First-principles data

| Formula | Space group | Method | Calculated band gap [eV] |
|---|---|---|---|
| ordered Hf1.5Zr0.5N | Amm2 | SCAN | 0.00 |